Simulation summary

Formula  Space group  Case  Method  Remark  Result
Ga3AlN2Sb2  Pmm2  -  HSE06  -  atomic volume 18.5 A^3/atom
Mg4La2AlInO2  I4/mmm, tetragonal  -  r2SCAN  -  DOS near EF (about ±0.2 eV) 0.206 states/eV per atom
Mg3Hf2TiZr3Pd3  Cmm2, orthorhombic  -  HSE06  -  DOS near EF (about ±0.4 eV) 0.461 states/eV per atom; formation energy referenced to the P4mm phases of MgHfZrPd and MgTiZrPd 9.992 meV atom⁻¹
SrCa3Te2S2  Cmmm, orthorhombic  -1.5% biaxial strain in the (001) plane  AK13  -  average high-frequency dielectric constant 4.673; polarization-averaged long-wavelength refractive index 2.162
GaAl3P2As2  Amm2, orthorhombic  at 2 GPa  PBEsol  -  frequency of the lowest Γ-point optical mode (negative values denote imaginary frequencies) 69.34 cm-1; average κL at 300 K 35.17 W/(m·K); orientation-averaged phonon thermal conductivity at 300 K for isotopically pure material 35.72 W/(m·K)
half-Heusler TaIrSn  -  -  r2SCAN  -  mass per unit volume 13.75 g/cc; mean NN distance 2.682 Å; unit-cell parameter a 6.193 Å; average of the 4 shortest interatomic distances from the Sn site 2.682 Å
In2Ga2PAs3  Pmm2, orthorhombic  -  MS-B86bl  -  atomic volume 25.4 A^3/atom
BaSrCa2Ni4Si4  I4mm, tetragonal  -  PET-OMat-S (machine-learned potential)  -  atomic volume 22.1 A^3/atom
BaSrW2O8  I-4, tetragonal  -  r2SCAN  -  longitudinal sound speed in the polycrystalline material 4.141 km/s; vt (polycrystal) 2.186 km/s; θD from the mean sound velocity 289.8 K
RbIO3  Pmn21  -  PBE0-1/3+SOC  without LO-TO splitting  maximum zone-center phonon frequency (no LO-TO splitting) 854 cm-1
InBSb2  Pmm2, orthorhombic  -  PBEsol+SOC  doubtful: it includes the strain energy of another functional's geometry  enthalpy of formation 0.90 eV per atom
ScZrSi2As2  P4mm, tetragonal  -  HISS  -  calculated bandgap energy 0.00 eV
NiAgBi2  P-3m1, trigonal  -  HSE06  -  calculated bandgap energy 0.00 eV
Pt2PdGa  Fmmm, orthorhombic  -  r2SCAN  -  mass per unit volume 15.80 g/cc; mean NN distance 2.581 Å; unit-cell parameter a 7.638 Å; b-axis lattice constant 7.793 Å; lattice parameter c 7.997 Å; average of the 12 shortest interatomic distances from the Ga site 2.770 Å
Sr3SnSe4  Pm-3m, cubic  -  PET-OMAD-S (machine-learned potential)  -  polycrystalline shear modulus in the Voigt-Reuss-Hill approximation 26.07 GPa; Hill-averaged Young's modulus 66.28 GPa; maximum phonon frequency at Γ (simulation cell) 156.5 cm-1; Poisson's ratio from the Hill-averaged bulk and shear moduli 0.271; longitudinal sound speed in the polycrystalline material 4.075 km/s; vt (polycrystal) 2.283 km/s
Co2HfSi2  I4/mmm, tetragonal  +3.6% shear strain between [100] and [001]  AM05  -  calculated bandgap energy 0.00 eV
K2PbSnSb2  P3m1, trigonal  -  LDA  -  atomic volume 34.5 A^3/atom
MgPbSn4Se6  P2/m, monoclinic  +2.4% shear strain between [001] and [010]  SevenNet-l3i5 (machine-learned potential)  -  strain energy per atom 1.495 meV atom⁻¹; shear stress σs 0.734 GPa
CuGaSTe  I2_12_12_1, orthorhombic  -  PET-OMAD-S (machine-learned potential)  without LO-TO splitting  maximum zone-center phonon frequency (no LO-TO splitting) 295 cm-1
Ta3Pd  Cmmm, orthorhombic  -  revTPSS  -  calculated bandgap energy 0.00 eV
V5Ag  Cmmm, orthorhombic  -  HSE06  -  DOS near EF (about ±0.2 eV) 0.629 states/eV per atom
rock-salt VC  Fm-3m, cubic  -  TASK  -  DOS near EF (about ±0.2 eV) 0.503 states/eV per atom; Fermi-surface average of vF 5.217 10⁵ m/s
Ga2Al4P3As3  Pmm2, orthorhombic  -  LDA  -  atomic volume 21.2 A^3/atom
Li2Al2SSe3  C2  -  PET-OMAD-S (machine-learned potential)  without LO-TO splitting  maximum zone-center phonon frequency (no LO-TO splitting) 406 cm-1